Computed values

Within transition-state theory on PBEsol with r2SCAN+rVV10's prefactor, a single Cl adatom on the Cu(111) surface (remark: the same calculation in r2SCAN+rVV10 missed its lab check on barriers) is found to have a hopping rate per path in the easiest direction at 25 °C of 6.6e+10 s⁻¹.